Q: What does DFT (PBEsol) give for monoclinic AlNbO4 (+3% shear strain between [100] and [010]) (remark: doubtful)?
A: The hole mass (harmonic mean over directions) is 2.840 m_e.